{"formula": "perovskite KO3Ta", "xc": "PBEsol", "remark": "doubtful", "direction-averaged hole mass mh (harmonic mean) [m_0]": 1.452}